First-principles data

According to r2SCAN meta-GGA, BaCeO3 in Imma, no. 74 has a mh* (∥ a) of 1.2 m₀, a hole eff. mass (c direction) of 1.7 m₀ and a hole effective mass along b of 2.7 m₀.
At the r2SCAN+rVV10 level, C24H12I4N2 in P-1 shows a hole band mass in a direction inclined at 6° to [100] of 0.63 m₀ and a hole effective mass at 4° from the b axis of 8.2 m₀.
At the r2SCAN meta-GGA level, ScTiTaO6 in P4_2nm, no. 102 shows an effective mass of holes in the a–b plane of 1.9 m₀ and a hole eff. mass (c direction) of 2.5 m₀.
According to r2SCAN+rVV10, C24H20BrNO3 in P1, no. 1 has a hole effective mass at 8° from [101] of 20 m₀ and a hole effective mass at 21° from [1−10] of 40 m₀.
According to r2SCAN+rVV10, Rb2SiOSe2 in C2/m, no. 12 has a hole band mass in a direction inclined at 6° to [100] of 2.7 m₀, a m* of holes at 6° from the normal to (001) of 5.0 m₀ and a hole effective mass along b of 5.3 m₀.
According to r2SCAN meta-GGA, PrNdN2 in R-3m has an effective mass of holes in the a–b plane of 0.42 m₀ and a hole eff. mass (c direction) of 0.43 m₀.
According to r2SCAN+rVV10, Rb4KH5 in Immm has a mh* (∥ a) of 1.1 m₀, a hole effective mass along b of 1.3 m₀ and a hole eff. mass (c direction) of 2.0 m₀.
According to r2SCAN+rVV10, monoclinic GeP in C2/m has a hole band mass in a direction inclined at 5° to [100] of 0.17 m₀, a hole effective mass along b of 0.90 m₀ and a m* of holes at 5° from the normal to (001) of 2.9 m₀.
At the r2SCAN meta-GGA level, K2Li2SiO4 in P-1, no. 2 shows a hole effective mass at 5° from [11−1] of 1.9 m₀ and a hole effective mass at 21° from [101] of 6.6 m₀.
According to r2SCAN meta-GGA, KAg2SnF8 in P2/m, no. 10 has a hole effective mass along b of 12 m₀ and a m* of holes at 2° from the normal to (001) of 18 m₀.
According to r2SCAN meta-GGA, Rb2U3RuO12 in R-3m has an effective mass of holes in the a–b plane of 2.8 m₀.
At the r2SCAN meta-GGA level, Sm2HfS5 in Pnma shows a hole eff. mass (c direction) of 0.47 m₀, a hole effective mass along b of 0.72 m₀ and a mh* (∥ a) of 1.1 m₀.
According to r2SCAN meta-GGA, RbLiGd2S4 in Cmcm has a hole eff. mass (c direction) of 0.78 m₀, a mh* (∥ a) of 2.4 m₀ and a hole effective mass along b of 4.5 m₀.
At the r2SCAN+rVV10 level, UHSeBr in R3m, no. 160 shows an effective mass of holes in the a–b plane of 3.6 m₀.
At the r2SCAN+rVV10 level, C12H14CuN4O4 in Fdd2 shows a hole effective mass along b of 26 m₀ and a mh* (∥ a) of 30 m₀.
At the r2SCAN meta-GGA level, KBaPaO4 in I4mm, no. 107 shows an effective mass of holes in the a–b plane of 7.2 m₀ and a hole eff. mass (c direction) of 4.7 m₀.